First-principles data

tetragonal ordered Cs0.75Na0.25O2 (space group No. 121) by r²SCAN -> magnetic moment 0.00 μB per atom
orthorhombic HfTaCr (space group No. 74) by r²SCAN -> magnetic moment 0.00 μB per atom
La4ZnSn3 (space group Pmm2) by r²SCAN -> magnetic moment 0.00 μB per atom
hexagonal Ti2Mn3Fe (space group No. 194) by r²SCAN -> magnetic moment 0.00 μB per atom
monoclinic Na2SrNpCl8 (space group No. 10) by r²SCAN+rVV10 -> magnetic moment 0.25 μB per atom
MnTcO4F (space group C2/m) by r²SCAN+U -> magnetic moment 0.00 μB per atom
SrCa6Mg (space group Amm2) by r²SCAN -> magnetic moment 0.05 μB per atom
monoclinic NaCoH2BP2O9 (space group No. 14) by r²SCAN+U -> magnetic moment 0.19 μB per atom
cubic Np2C3 (space group No. 220) by r²SCAN -> magnetic moment 0.00 μB per atom; vs lab value: saturation moment per atom 0.32 μB (Pu2C3 type)
monoclinic Co3Sn5Ge (space group No. 12) by r²SCAN -> magnetic moment 0.21 μB per atom
tetragonal Rh2MnAl (space group No. 123) by r²SCAN -> magnetic moment 1.09 μB per atom
cubic YCo4Sn12 (space group No. 204) by r²SCAN -> magnetic moment 0.00 μB per atom